First-principles data

one-shot HSE06 on r2SCAN+rVV10 orbitals and geometries run on free-standing (110) slab of polar orthorhombic (Pca21) ZrO2 with 12 cation layers, polar axis [001], no adsorbates (remark: not checked against measurements; the k-mesh can miss a band edge) finished: ionization energy averaged over both surfaces = 6.56 eV, electron affinity averaged over both surfaces = 1.40 eV, calculated band gap Eg (counting any surface states) = 5.17 eV
r2SCAN+rVV10 run on a free-standing (001) film of 6 cation layers cut from polar orthorhombic (Pca21) HfO2, polar axis c, with 1 × (NH2⁻ added on the positive face and H⁺ added on the negative face) per 26 Å² cell (remark: not checked against measurements; sensitive to the arrangement of H; the k-mesh can miss a band edge) finished: IE (positive polar face) = 5.11 eV, IP (P⁻ surface) = 6.40 eV, electron affinity (positive polarization face) = 1.46 eV, P− surface electron affinity = 2.75 eV, calculated band gap Eg (counting any surface states) = 3.65 eV
one-shot HSE06 on r2SCAN+rVV10 orbitals and geometries run on M-phase (P21/c) Hf0.5Zr0.5O2 (100) film with 6 layers of metal ions and vacuum on both sides, alternating Hf and Zr planes, 1 O adsorbed as peroxide on each surface per 27 Å² cell (remark: this method missed its lab check; the k-mesh can miss a band edge) finished: IE from the bulk valence band edge (higher-E_vac face) = 9.61 eV, ionization energy from the bulk VBM at the surface with the lower vacuum level = 8.68 eV